At the GGA-PBEsol level, NiRhMg₂Sb₂(010) surface [No. 72] (18.6 Å film) shows a work function of 3.82 eV.
At the optB88-vdW level, the (10-10) surface of Sc2RhGa3 [P63/mmc] (4.5 Å film) shows a work function of 3.56 eV.